Calculations on Y2O3(110) [Ia-3]/Mo(110) [Im-3m] with r²SCAN+rVV10 (remark: this method missed its lab check) yield a static relative permittivity of the film normal to the interface of 12.5.
With DFT-r2SCAN, we obtain for Na dissolved in Au a slope of SFE versus solute concentration of -0.760 mJ/m² per at.%, a γ_SF of the pure metal of 32.428 mJ/m² and an excess volume per solute atom of 1.019 Å3.
With HSE06 + spin-orbit coupling, we obtain for the InAs–In0.125Al0.875As0.25Sb0.75 heterointerface, strained to GaSb (001) a band offset CBM(In0.125Al0.875As0.25Sb0.75) − CBM(InAs) of 1.299 eV, a band offset VBM(InAs) − VBM(In0.125Al0.875As0.25Sb0.75) of -0.151 eV, a calculated energy gap of InAs of 0.263 eV and a calculated energy gap of In0.125Al0.875As0.25Sb0.75 of 1.410 eV.
With r²SCAN+rVV10, we obtain for TiAlN2(001) [P4/mmm] [rock salt (100)]/CdSnP2(100) [I-42d] (remark: this method failed a lab check: work of separation) an ideal work of separation of 1.23 J/m².